Calculated properties

At the r2SCAN+rVV10 level, SiMe3(NMe2) adsorbed on Si(111), with one H on each top Si atom (coverage 0.87 per nm², intact) (remark: not checked against measurements) shows an E_slab+ads − E_slab − E_ads,free of -0.38 eV.
At the r2SCAN+rVV10 level, pseudomorphic Ta on monolayer WS2 shows a smaller principal misfit strain relative to its own bcc (110) plane (tensile positive) of -3.8 %, an upper principal value of the misfit strain tensor, reference own bcc (110) (tension positive) of 17.9 % and a biaxial misfit strain relative to fcc (111) at equal atomic volume (tensile positive) of 8.0 %.
At the HSE06 on r2SCAN geometries level, a Zn atom (bonded to 4 O; 3.69 Å from the defect) at an O vacancy holding one H (charge +1; as H on metal; the missing O was bonded to 1 In, 1 Ga and 2 Zn; nearest metals Ga at 1.8 Å, Zn at 1.9 Å, In at 2.4 Å, Zn at 2.6 Å and Ga at 3.6 Å) in amorphous In-Ga-Zn oxide (In:Ga:Zn = 1:3:2) (remark: such values missed their lab check; a learned potential made the glass) shows a ⁶⁷Zn C_Q of -22.9 MHz.
At the DFT (r2SCAN) level, an In atom (bonded to 5 O; 2.60 Å from the defect) at interstitial H (charge -1; as H on metal; nearest metals Zn at 1.5 Å, Ga at 2.1 Å, In at 2.6 Å, In at 3.2 Å and Ga at 3.5 Å) in amorphous phase of In-Ga-Zn-O with 2:1:1 cation stoichiometry (remark: such values missed their lab check, which had only other elements; a learned potential made the glass; usually not the lowest form at this charge) shows a nuclear quadrupole interaction constant C_Q(¹¹⁵In) of -231 MHz and an electric-field-gradient (EFG) asymmetry η of 0.61.
At the LAK on r2SCAN geometries level, a Ga atom (bonded to 5 O; 3.86 Å from the defect) at interstitial H (charge -1; as H on metal; nearest metals In at 1.8 Å, Ga at 2.3 Å, Ga at 2.7 Å, Zn at 2.8 Å and Zn at 3.0 Å) in amorphous In-Ga-Zn oxide (In:Ga:Zn = 4:2:3) (remark: such values missed their lab check; a learned potential made the glass; usually not the lowest form at this charge) shows a quadrupole interaction constant C_Q of the ⁷¹Ga nucleus of 10.1 MHz.
According to LAK, V_N in an amorphous-HfO2 stack between TiN(001) electrodes (in the electrode's outer plane at interface 1, at a site bonded to 5 Ti, 8.6×10¹³ per cm²) (remark: one site in one model; only its sign was checked against measurements) has an electron barrier shift (positive for an increase in effective work function) of -0.05 eV.
At the harmonic transition-state theory on rev-vdW-DF2 level, CN_ads → C_ads + N_ads on Rh(111) (N precoverage 6.0 nm⁻²) (1.01 nm² cell) (remark: this method missed its lab check on clean surfaces' barriers; the layer has a lower arrangement that the search missed) shows a log10 of the forward rate constant in s⁻¹ at 200 °C of -11.6, a log10 of the forward rate constant in s⁻¹ at 300 °C of -7.5 and a log10 of the forward rate constant in s⁻¹ at 400 °C of -4.6.
According to hybrid DFT (HSE06), migration of the gold interstitial in ordered Hf0.5Zr0.5O2 [Pc, No. 7] (an ordered alloy, path: the lowest for long-range travel along one line, charge +3) (remark: depends on the cell's size; a rival form or path lies close; not checked against measurements) has a lowest eigenvalue of the saddle-point elastic dipole tensor relative to the orientation-averaged ground state (positive for lattice expansion) of -17.9 eV, a ΔP_2 (ΔP_1 ≤ ΔP_2 ≤ ΔP_3), principal values of the saddle-point elastic dipole minus the orientation-averaged ground-state dipole, positive = expansive of -2.3 eV and a largest principal value of the saddle-point elastic dipole tensor relative to the orientationally averaged ground-state dipole tensor (positive for lattice expansion) of 11.0 eV.
According to a collision-limit estimate on ωB97M(2)//PBE0-D3(BJ), the gas-phase reaction SbEt2 → SbEt + Et (remark: not checked against measurements) has an upper-bound log10 k(p→∞) at 200 °C, with k in s⁻¹ of -4.1, an upper-bound log10 k(p→∞) at 300 °C, with k in s⁻¹ of 0.0 and an upper-bound log10 k(p→∞) at 400 °C, with k in s⁻¹ of 2.9.
According to r2SCAN on r2SCAN+rVV10 geometries, a vacancy of O at the 180° domain wall on (010) in polar orthorhombic (Pca21) HfO2 (with the tetragonal pattern reversed and the polar layers in register, which is locally Pbca, charge +2, defect at (0.25, 0.75, 0.25) of the non-polar parent's cell, 3-fold O site, one defect per 53 Å² of wall, wall moving with oxygen crossing the cation plane) (remark: not checked against measurements; uncorrected for its images' field, which can attract the wall) has an activation energy for the domain wall to step through the defect (easier direction) of 1.028 eV, a domain-wall step barrier through the defect, harder direction of 1.109 eV, an overall energy barrier for the domain wall to pass the defect, easier direction of 1.176 eV and an overall migration barrier of the domain wall past the defect in the harder direction of 1.177 eV.
According to PBEsol on r2SCAN geometries, the model's only Hf atom bonded to nine O in the amorphous HfO2 in a stack of TaN(001)/a-HfO2/TaN(001) stack (remark: atoms' shifts narrowly missed their lab check; one small model of the interface; the shift's zero is unsure by a few tenths of an eV; the frozen core made Hf's shifts 21% too large in test molecules) has an initial-state Hf 4f binding-energy shift (relative to the mean line 3 to 5.5 Å from the metal in the amorphous HfO2) of 0.21 eV.
At the PBE0-D3(BJ) level, the gas-phase reaction V(OMe)4 + H2O → V(OH)(OMe)3 + MeOH (remark: not checked against measurements) shows a ΔH_rxn at 298 K of 13.3 kJ/mol and a reaction entropy at a temperature of 298 K and a pressure of 1 bar of 18 J/(mol K).